Simulation summary

Q: What does r2SCAN give for a Ga atom (bonded to 4 O; 3.73 Å from the defect) at an O vacancy holding one H (charge +1; as H on metal; the missing O was bonded to 2 Ga and 1 Zn; nearest metals Ga at 1.8 Å, Zn at 2.1 Å, Ga at 2.7 Å, Ga at 3.6 Å and Ga at 3.6 Å) in amorphous Ga-Zn mixed oxide with a molar Ga-to-Zn ratio of 2:1 (remark: not checked against measurements; a learned potential made the glass; without the cell's charged background, about 0.2 eV higher per unit of positive charge; with the core hole its sign may differ)?
A: The initial-state Ga 1s binding-energy shift (relative to its element's mean in the defect-free film) is 0.47 eV and the initial-state Ga 1s binding-energy shift (relative to the same atom without the defect) is 0.16 eV.

Task: estimate the harmonic transition-state theory on r2SCAN+rVV10//rev-vdW-DF2 result for CH3CH(CH3)OH* → CH3CH(CH2)OH* + H* on Ru(0001) at a precoverage of 1.3 COD per nm² (1.59 nm² cell, cod: 1,5-cyclooctadiene) (remark: the same calculation in rev-vdW-DF2 missed its lab check on clean surfaces' barriers; any barrier to entering the layer is left out; may be too fast, as any rise to the separated fragments isn't counted).
Answer: log10 of the reaction probability per collision from the gas (300 °C, if the layer doesn't block it) -1.7

Task: estimate the r2SCAN result for an H atom (neighbours In at 1.69 Å (which has 4 O); nearest O at 2.07 and 2.71 Å) at an O vacancy holding one H (charge -1; as H on metal; the missing O was bonded to 2 In and 2 Ga; nearest metals Ga at 1.6 Å, Ga at 1.7 Å, In at 2.5 Å, In at 2.9 Å and In at 3.5 Å) in a-In–Ga–Zn–O with cation ratio In:Ga:Zn = 3:2:1 (remark: such values missed their lab check, which had only other elements; a learned potential made the glass; metals trap two of the electrons, and in HSE06 such forms are almost never as stable as charge +1; includes a lasting rearrangement of the glass).
Answer: quadrupole coupling C_Q of ²H 0.068 MHz and field-gradient asymmetry η 0.06

Q: What does HSE06 on r2SCAN geometries give for an O atom (bonded to 3 Zn at 1.91 to 2.00 Å) in amorphous In-Zn mixed oxide with a molar In-to-Zn ratio of 1:2 (melt-quench model no. 4, without defects) (remark: such values missed their lab check; a learned potential made the glass)?
A: The quadrupole coupling C_Q of ¹⁷O is 2.05 MHz.

Q: What does r2SCAN give for an In atom (bonded to 6 O; to 5 O without the defect; 3.16 Å from the defect) at an O vacancy holding one H (charge -1; as H on metal; the missing O was bonded to 2 In and 2 Zn; nearest metals In at 1.6 Å, In at 2.0 Å, Zn at 2.1 Å, Zn at 3.2 Å and Zn at 3.5 Å) in a-In–Ga–Zn–O with cation ratio In:Ga:Zn = 5:1:3 (remark: not checked against measurements; a learned potential made the glass; metals trap two of the electrons, and in HSE06 such forms are almost never as stable as charge +1; without the cell's charged background, about 0.2 eV higher per unit of positive charge; with the core hole its sign may differ)?
A: The initial-state In 1s binding-energy shift (relative to its element's mean in the defect-free film) is 0.14 eV and the initial-state In 1s binding-energy shift (relative to the same atom without the defect) is -0.03 eV.

Q: What does LDA give for (Al, Mo) co-doped monoclinic HfO2 (P21/c) with 6.25% Al and 3.12% Mo on the cation sites (relaxed lattice parameters and positions (zero stress), one Hf29Al2MoO64 SQS, no configurational averaging)?
A: The mean static permittivity (at fixed strain) is 18.2, the lowest principal static permittivity (at fixed strain) is 14.9, the middle principal static permittivity (at fixed strain) is 18.8 and the highest principal static permittivity (at fixed strain) is 20.9.

Task: estimate the ωB97M-V/SMD//B3LYP-D4 result for Si-Si oxidation in the Si(SiH3)F2-SiH3 silicon cluster model by H2O2(aq) (4 extra explicit H2O, [etchant] = 1 M, multistep oxidation pathway) (remark: this method missed its lab check).
Answer: Gibbs energy of the reactant complex relative to the separated reactants (25 °C) 23.7 kJ/mol, Gibbs energy of the first transition state relative to the separated reactants (Si-O forms and H transfer, 25 °C) 34.8 kJ/mol, Gibbs energy of the intermediate relative to the separated reactants (adduct, 25 °C) 32.7 kJ/mol, Gibbs energy of the second transition state relative to the separated reactants (Si-O forms, Si-Si breaks, O-O breaks and H transfer, 25 °C) 58.9 kJ/mol and Gibbs energy of the product complex relative to the separated reactants (25 °C) -523.4 kJ/mol

Task: estimate the r2SCAN result for an O atom (bonded to 1 In and 2 Ga; 3.31 Å from the defect) at an O vacancy holding one H (charge -1; as H on metal; the missing O was bonded to 2 In, 1 Ga and 1 Zn; nearest metals In at 1.7 Å, Zn at 2.2 Å, Ga at 2.3 Å, In at 3.1 Å and Ga at 3.4 Å) in amorphous In-Ga-Zn oxide (In:Ga:Zn = 2:3:1) (remark: not checked against measurements; a learned potential made the glass; it may ionize in a larger cell; metals trap two of the electrons, and in HSE06 such forms are almost never as stable as charge +1; without the cell's charged background, about 0.2 eV higher per unit of positive charge; with the core hole its sign may differ).
Answer: initial-state O 1s binding-energy shift (relative to its element's mean in the defect-free film) 0.32 eV and initial-state O 1s binding-energy shift (relative to the same atom without the defect) 0.04 eV

Q: What does rev-vdW-DF2 give for the decomposition Mo(CO)6* → Mo(CO)5* + CO* on MoSi2(110) (tetragonal, Mo/Si-terminated) (remark: DFT didn't follow the whole path; the saddle is mainly another motion than the bond's breaking)?
A: The Mo-C distance in the transition state (breaking bond) is 2.08 Å, the magnitude of the transition state's imaginary frequency (rigid slab) is 109 cm-1, the net Bader charge on the adsorbate in the transition state is -1.10 e and the zero-point correction to the forward barrier is -0.01 eV.

Q: What does r2SCAN + T-matrix and Boltzmann transport give for the Ag_Al defect in aluminium nitride (q = +1, S = 3/2, without phonon–carrier scattering, n_def = 1×10²⁰ cm⁻³) (remark: this method missed its lab check on dopants that give free carriers; leaves out scattering by the defect's spin or reorientation)?
A: The mean phonon-defect scattering rate from the mass change alone (2 THz) is 1.4 ns⁻¹, the mean phonon-defect scattering rate from the mass change alone (3 THz) is 11 ns⁻¹, the mean phonon-defect scattering rate from the mass change alone (4 THz) is 90 ns⁻¹, the mean phonon-defect scattering rate from the mass change alone (6 THz) is 170 ns⁻¹, the mean phonon-defect scattering rate from the mass change alone (8 THz) is 59 ns⁻¹ and the mean phonon-defect scattering rate from the mass change alone (12 THz) is 67 ns⁻¹.

Q: What does HSE06 give for the Al_La–Zr_La complex in A-lanthanum(III) oxide (charge 0, spin 1/2, about Cs symmetry, nucleus: Zr with 5 O at 2.05 to 2.34 Å and 1 Al at 3.12 Å, part of the defect and with the most spin) (remark: hardly checked against measurements for such a metal; this charge is never the stable one; much of the isotropic part may be the PAW potential's error; the isotropic part is numerically unsure by about 3 MHz; the orbital term is left out, and may be large; the isotropic part lacks core polarization)?
A: The principal ⁹¹Zr hyperfine value (smallest in size) is -143 MHz, the principal ⁹¹Zr hyperfine value (middle in size) is -148 MHz and the principal ⁹¹Zr hyperfine value (largest in size) is -160 MHz.

Q: What does ωB97M-V/SMD//B3LYP-D4 with 12 explicit outer waters and a learned potential's vibrations give for the aqueous conversion of [Ce(H2PO2)(H2O)7]²⁺ (dodecahedral, doublet, ligand bound by 1 O) to [Ce(H2PO2)(H2O)8]²⁺ (capped square antiprismatic, doublet, ligand bound by 1 O) (balanced by liquid water; ligand, in any protonation state: hypophosphite) (remark: not checked against measurements; unsure by about 10 kJ/mol)?
A: The standard Gibbs energy change at 25 °C is 4.0 kJ/mol.

Task: estimate the r2SCAN result for an O atom (bonded to 3 In at 2.05 to 2.12 Å) in a-In–Ga–Zn–O with cation ratio In:Ga:Zn = 10:1:1 (melt-quench model no. 6, without defects) (remark: such values missed their lab check; a learned potential made the glass).
Answer: quadrupole coupling C_Q of ¹⁷O 4.42 MHz and field-gradient asymmetry η 0.69

Task: estimate the r2SCAN result for W at the Σ13 (431)[-111] symmetric tilt grain boundary in fcc Cu (substituting for Cu 3.1 Å from the boundary plane, one solute atom per 0.98 nm²) (remark: this method missed its lab check).
Answer: segregation energy from a substitutional site in bulk Cu (negative if bound) -0.27 eV

Task: estimate the rev-vdW-DF2 result for the transition state for diffusion of H into the ferromagnetic Co(0001) surface (the most weakly bound atom of an adsorbed layer of 14.7 H atoms/nm² (7 per cell), with the others left on the surface, between its most stable site up to 2.15 Å deep and that 2.15 to 4.3 Å deep).
Answer: largest displacement of a host atom (in the cell, from all its H atoms together) 0.27 Å and strain energy of the host lattice (in the cell, from all its H atoms together) 0.42 eV

Task: estimate the r2SCAN+rVV10 on rev-vdW-DF2 geometries result for an ordered monolayer of the phosphonic acid C8H19O3P (R-PO(OH)2 → RPO3H* + ½ H2, R = octyl) on adsorbate-free Nb(110) surface (Γ = 3.72 molecules nm⁻², 2/cell) (remark: this kind of calculation missed its lab check; such changes were mostly too negative).
Answer: change in work function on coating -2.16 eV

Q: What does RPBE//rev-vdW-DF2 give for the reaction CH2C* → CH2* + C* on Si/Ti-terminated Ti5Si3(0001) (remark: not checked against measurements; the program warned about an electronic state; an adsorbed atom has sunk below the surface)?
A: The reaction energy (each species adsorbed separately) is -2.64 eV.

Q: What does HSE06 give for B on Ga's site next to Ca on Ga's site in wurtzite GaN (P63mc) (charge 0, spin 1/2, about Cs symmetry, nucleus: N with 4 Ga at 1.94 to 1.95 Å, 2.99 Å from the atom with the most spin, mean of 2 alike)?
A: The isotropic ¹⁴N hyperfine coupling a is 4.42 MHz, the axial ¹⁴N hyperfine coupling b (A∥ = a + 2b) is 2.62 MHz, the net spin on the atom (in its Voronoi cell) is 0.046 electrons, the net s spin on the atom (in its PAW sphere) is 0.002 electrons and the net p spin on the atom (in its PAW sphere) is 0.034 electrons.

Q: What does r2SCAN give for the Cl_i defect in orthorhombic iridium monosilicide (No. 62) (alternative low-energy site, Cl coordinated by 2 Si and 3 Ir, 0.74 Å from the nearest ideal Si position, with host Si displaced off-lattice)?
A: The shortest Cl-Si distance is 2.21 Å and the shortest Cl-Ir distance is 2.24 Å.

Task: estimate the r2SCAN result for Cl-doped cubic SrTiO3 (Pm-3m) with 1.23% of the O sites substituted (6.2×10²⁰ cm⁻³) (periodic array of neutral dopants, at the undoped r2SCAN lattice, site symmetry 4/mmm) (remark: not checked against measurements; forms that distort the whole host were lower).
Answer: mean nearest-neighbor distance of Cl 2.255 Å, displacement of Cl from the lattice site 0.00 Å and mean nearest-neighbor distance of the replaced atom in the undoped host 1.953 Å

Task: estimate the HSE06 on r2SCAN geometries result for a Zn atom (bonded to 4 O at 1.94 to 2.07 Å) (the lower in coupling of 2 such) in amorphous In-Zn mixed oxide with a molar In-to-Zn ratio of 1:3 (melt-quench model no. 5, without defects) (remark: such values missed their lab check; a learned potential made the glass).
Answer: quadrupole coupling C_Q of ⁶⁷Zn -16.1 MHz

Task: estimate the PBEsol on HSE06 geometries result for the Si_Hf–Si_Hf complex in ordered Hf0.5Zr0.5O2 (No. 7) (polar orthorhombic phase, Hf and Zr in alternate (001) planes, charge -1, spin 1/2, about C1 symmetry, nucleus: Zr with 8 O at 2.15 to 2.62 Å, with the most spin) (remark: not checked against measurements; this charge is never the stable one).
Answer: quadrupole coupling eQVzz/h of ⁹¹Zr 44.6 MHz

Task: estimate the optB88-vdW//rev-vdW-DF2 result for the reaction H2* → 2 H* on Al/Rh-terminated RhAl(110) precovered with 15.8 Al per nm² (supercell area of 1.01 nm²) (remark: the same calculation in rev-vdW-DF2 missed its lab check on clean surfaces' barriers; the surface itself rearranges; it binds differently on the clean surface).
Answer: energy of the transition state less that on the clean surface, both relative to the gas 1.21 eV

Q: What does PBEsol give for migration of the W_Ni–Vac_Ni pair in nickel (path: the lowest for long-range travel)?
A: The migration barrier is 1.32 eV.

Task: estimate the ωB97M-V//r2SCAN+rVV10 result for the reaction Al(SCH3)2* + F* → Al vacancy + AlF(SCH3)2(g) at a top Al atom (originally bonded to 6 F) on α-AlF3(01-12) at its sixfold site (1.92 nm² cell) (remark: not checked against measurements).
Answer: desorption energy of the etch product 5.58 eV

Q: What does r2SCAN ΔSCF on r2SCAN+rVV10 geometries give for an O atom (in C4H10AlO; bonded to C and Al, and to Al of the surface) of the adsorbed product of the step O-H* + AlMe2(OiPr) → O-AlMe(OiPr)* + CH4 on chlorinated α-phase Al2O3(0001) bearing 5.1 terminal chlorine (Cl) and 5.1 bridging OH groups per nm² (θ = 0.73 nm⁻²) (remark: its lab check passed, but had no case like this; the product may have lower forms)?
A: The core-level O 1s binding energy (from the vacuum level of the adsorbate-free surface, calibrated to one measured line) is 538.68 eV, the core-level O 1s binding-energy shift (relative to the substrate's own line) is 0.55 eV, the initial-state part of the O 1s shift (relative to the substrate's own line) is 0.50 eV and the final-state (screening) part of the O 1s shift (relative to the substrate's own line) is 0.05 eV.

Task: estimate the PBEsol + non-self-consistent spin-orbit coupling on rescaled r2SCAN geometries result for a free-standing 0.87 nm thick (0001) film of hexagonal tantalum disilicide (No. 180) (4-monolayer film, J ∥ [11-20], 300 K) (remark: not checked against measurements).
Answer: ballistic conductance per width 6.04 G₀/nm, ballistic conductance per cross-sectional area 0.537 ×10¹⁵ S/m², ratio to the bulk's ballistic conductance per area 1.44 and ratio to the bulk's conductivity (at the same constant relaxation time) 1.17

Task: estimate the PBE0-D3(BJ)//ωB97X-D3(BJ) result for the gas-phase conversion of Rh(CH3O)F5 to Rh(CH3O)2F4 via protonolysis by CH3OH with release of HF (remark: the same calculation in ωB97M-V missed its lab check on transition metals' reaction enthalpies; spin-contaminated; a ground state's spin is unsure).
Answer: reaction enthalpy at 298 K -117.4 kJ/mol

Q: What does r2SCAN give for H interstitial in the interfacial region of Al2O3 on As-terminated (001) GaAs (in GaAs, 1.0 Å from interface 2 (lower As-terminated GaAs(001) face/Al2O3), bonded to 1 As for q = +1 and 1 As for q = -1) (remark: one site in one model; the same calculation in HSE06 missed its lab check)?
A: The transition level above valence band of GaAs (+1/-1) is 0.73 eV.

Q: What does r2SCAN on r2SCAN+rVV10 geometries give for an N atom (in C3H10NOSn; bonded to 2 C and Sn, and to Ga of the surface) of the adsorbed product of the step O-SnMe(NMe2)2* + H2O → O-SnMe(NMe2)(OH)* + HNMe2 (earlier: SnMe(NMe2)3 binds at O-H and loses NMe2 as HNMe2) on OH-terminated amorphous InGaZnO4 (6.9 OH nm⁻²) (θ = 0.86 nm⁻²) (remark: one small patch, and a learned potential made the glass; the surface is metastable, as it has a lower form; the product may have lower forms)?
A: The Bader charge of N (ground state) is -1.28 e, the Bader charge of N (with the core hole, counting its charge) is -1.20 e and the adsorbate's gain of Bader electrons with the core hole (which overstates the charge transfer) is 0.28.

Q: What does r2SCAN+rVV10 on rescaled r2SCAN geometries give for interstitial C in Nb2N (P-31m) (another low site, C takes a site of N and pushes that atom out, C next to 6 Nb, host N displaced off the lattice sites, 0.03 Å from the nearest ideal N site) (remark: not checked against measurements; the lowest interstitial has a host atom off its site, which may take a high barrier to reach)?
A: The relative energy (above r2SCAN's most stable site, which has C next to 6 Nb, host N displaced off the lattice sites; without zero-point energy) is 0.09 eV.

Task: estimate the HSE06 result for Rh on Mg's site in MgO (Fm-3m) (in its lowest form at each charge) (remark: not checked against measurements).
Answer: relaxation volume (charge +1, Fermi level at the valence band top) 0.6 Å³, relaxation volume (charge +1, Fermi level at the conduction band bottom) 11.0 Å³, slope of the formation energy with tensile biaxial strain in the (001) plane (charge +1, Fermi level at the valence band top) -9 meV/% and slope of the formation energy with tensile strain under uniaxial stress along [110] (charge +1, Fermi level at the valence band top) -4 meV/%